Computed values

- hydrogen-terminated silicon (111) with one Si-H bond per top-layer atom, etch step (*Si)SiH2F + H2O(g) → *SiH + SiH2F(OH)(g) (H2O breaking the last Si-Si back bond), periodic slab with a lateral area of 1.15 nm²: HSE06-D3(BJ)//r2SCAN+rVV10 with a ωB97M-V cluster correction (remark: r2SCAN+rVV10 missed its lab check on barriers) forward barrier from the adsorbed state 1.25 eV, E(TS) − E(separated reactants) 1.07 eV, reverse activation barrier with respect to the adsorbed final state 2.17 eV, overall Ea (max. rise from any state to a later one, incl. desorption) 1.25 eV
- amorphous SiO₂ film surface with an areal OH density of 4.1/nm², reaction OH* + MeSO3H → O3SMe* + H2O (MeSO3H = methanesulfonic acid), lateral cell area: 1.45 nm²: optB88-vdW//r2SCAN+rVV10 (remark: r2SCAN+rVV10 missed its lab check on barriers; one patch of a glass that a learned potential made; the slab has a lower form) activation energy Ea referenced to the adsorbed state 0.77 eV, apparent barrier (transition state vs. separated reactants) -0.58 eV